Li$_4$CaLa$_2$Al$_2$N$_6$ (space group C2/m) | HSE06 hybrid DFT | total magnetic moment per atom 0.00 μB per atom
Al$_2$Ti$_3$O$_2$N$_4$ (space group R$\bar{3}$m) | r2SCAN meta-GGA | total magnetic moment per atom 0.00 μB per atom
KPtIn (space group P2$_1$/c) | r²SCAN+rVV10 | shear modulus of elasticity 12 GPa | E 29 GPa
RbScW2O8 (space group P2/c) | HSE06 hybrid DFT | computed minimum direct energy gap 4.80 eV
Ti$_2$WRu$_5$B$_2$(311) (space group P4/mbm) | r2SCAN meta-GGA | E$_{vac}$ − E$_F$ 4.53 eV
Cs2ZnSi4 (space group Fddd), (001) surface | r2SCAN meta-GGA | specific surface energy 0.13 J/m²
Ba3CdRu2O9 (space group P63/mmc) | HSE06 hybrid DFT | computed energy gap 2.80 eV
NaLiBi2Se4 (space group P2/m) | HSE06 hybrid DFT | computed energy gap 1.65 eV
PdGaGeIr$_2$SiTe$_3$ (space group P2$_1$/c) | rev-vdW-DF2 | mass density 9.47 g/cm3 | energy relative to competing phases 24 meV/atom
NaTaSe$_2$ (space group P$\bar{6}$m2) | r²SCAN+rVV10 | mass density 7.50 g/cm3 | energy relative to competing phases 15 meV/atom | cohesive energy E$_c$ 4.81 eV per atom
Cu$_{11}$As (space group P$\bar{3}$m1) | r2SCAN meta-GGA | shear modulus of elasticity 41 GPa | E 113 GPa
ScMoN2 (space group P63/mmc), (10-12) surface | r2SCAN meta-GGA | E$_{vac}$ − E$_F$ 3.55 eV
Sc$_6$Ti$_6$Ta$_4$C$_{15}$ (space group Im$\bar{3}$m) | r2SCAN meta-GGA (remark: the magnetic order is undecided) | total magnetic moment per atom 0.03 μB per atom
OsBeSi(101) (space group I4mm) | r2SCAN meta-GGA (remark: may be polar) | specific surface energy 2.76 J/m²
Ag$_2$CdSiSe$_2$S$_2$ (space group C2) | HSE06 hybrid DFT | total magnetic moment per atom 0.00 μB per atom
RbPd$_2$As$_2$ (space group C2/m) | r2SCAN meta-GGA | bulk modulus B 35 GPa